DFT results

Calculations on intermetallic ScZn₂ (space group P6̄2m, no. 189) with r2SCAN meta-GGA yield a hyperbolic window width of 0.00 eV and an absorptive part ε2 of the interband dielectric function averaged from 800 to 2500 nm of 34. Calculations on calcium copper gallium germanide (Ca₂Cu₄GaGe₃) (space group P4̄m2, no. 115) with r2SCAN meta-GGA yield a hyperbolic window width of 0.00 eV and an absorptive part ε2 of the interband dielectric function averaged from 800 to 2500 nm of 26. Calculations on intermetallic Mg₂ZrRh (space group P4mm, no. 99) with r2SCAN meta-GGA yield a hyperbolic window width of 0.00 eV and an absorptive part ε2 of the interband dielectric function averaged from 800 to 2500 nm of 35. Calculations on intermetallic La₂Rh₃PdSn₄ (space group P4̄m2, no. 115) with r2SCAN meta-GGA yield a hyperbolic window width of 0.00 eV and an absorptive part ε2 of the interband dielectric function averaged from 800 to 2500 nm of 34. With r2SCAN meta-GGA, we obtain for Ge6 N1 Nb10 (space group P3̄1m, no. 162) a hyperbolic window width of 0.00 eV and an absorptive part ε2 of the interband dielectric function averaged from 800 to 2500 nm of 46. Calculations on cobalt palladium telluride (CoPd₂Te₆) (space group P3̄1m, no. 162) with r2SCAN+rVV10 yield a hyperbolic window width of 0.00 eV and an absorptive part ε2 of the interband dielectric function averaged from 800 to 2500 nm of 44. With r2SCAN meta-GGA, we obtain for YAgIn (space group P-6m2) a hyperbolic window width of 0.00 eV and an absorptive part ε2 of the interband dielectric function averaged from 800 to 2500 nm of 19. With r2SCAN meta-GGA, we obtain for Y3Ni4Zn2 (space group C2/m) a hyperbolic window width of 0.00 eV and an absorptive part ε2 of the interband dielectric function averaged from 800 to 2500 nm of 39. Calculations on C14 Laves phase ZrRu₂ with r2SCAN meta-GGA yield a hyperbolic window width of 0.00 eV and an absorptive part ε2 of the interband dielectric function averaged from 800 to 2500 nm of 71. Calculations on intermetallic CaLa₄Mg₂ (space group R3̄m, no. 166) with r2SCAN meta-GGA yield a hyperbolic window width of 0.00 eV and an absorptive part ε2 of the interband dielectric function averaged from 800 to 2500 nm of 43. Calculations on intermetallic Ba₂PtGa₇ (space group P4̄m2, no. 115) with r2SCAN meta-GGA yield a hyperbolic window width of 0.00 eV and an absorptive part ε2 of the interband dielectric function averaged from 800 to 2500 nm of 34. Calculations on intermetallic RhZn₆ (space group Cmmm, no. 65) with r2SCAN meta-GGA yield a hyperbolic window width of 0.00 eV and an absorptive part ε2 of the interband dielectric function averaged from 800 to 2500 nm of 35. Calculations on intermetallic BaCaGa (space group C2/m, no. 12) with r2SCAN meta-GGA yield a hyperbolic window width of 0.00 eV and an absorptive part ε2 of the interband dielectric function averaged from 800 to 2500 nm of 27. With r2SCAN meta-GGA, we obtain for strontium rhodium platinum antimonide (Sr₂Rh₃PtSb₄) (space group P4̄m2, no. 115) a hyperbolic window width of 0.00 eV and an absorptive part ε2 of the interband dielectric function averaged from 800 to 2500 nm of 32. With r2SCAN meta-GGA, we obtain for intermetallic Sr₂Rh₃PtGa₄ (space group P4̄m2, no. 115) a hyperbolic window width of 0.00 eV and an absorptive part ε2 of the interband dielectric function averaged from 800 to 2500 nm of 45. With r2SCAN meta-GGA, we obtain for URh2Si2 (space group I4/mmm) a hyperbolic window width of 0.00 eV and an absorptive part ε2 of the interband dielectric function averaged from 800 to 2500 nm of 37.